DFT results

| compound | case | theory | remark | result |
|---|---|---|---|---|
| polar Pca2₁ phase of HfO₂ with 6.25 cat.% Al and compensating vacancies on 1.56% of O sites | (001) film with ε_xx = ε_yy = +1% in the film plane, one quasirandom Hf₃₀Al₂O₆₃ supercell, monodomain, index 1 for the long axis, index 3 for the polarization direction relative to fluorite | r²SCAN+rVV10 | not checked against measurements | elastic constant C11 300 GPa; elastic constant C22 387 GPa; elastic constant C33 394 GPa; elastic constant C23 128 GPa; elastic constant C13 91 GPa; elastic constant C12 105 GPa |
| wurtzite AlN co-doped with Li (4.17% of cation sites) and Si (8.33% of cation sites) | zero pressure, one Al₄₂Si₄Li₂N₄₈ SQS, single-domain state | r²SCAN | not checked against measurements | elastic constant C11 393 GPa; elastic constant C12 131 GPa; elastic constant C13 102 GPa; elastic constant C33 374 GPa; elastic constant C44 121 GPa |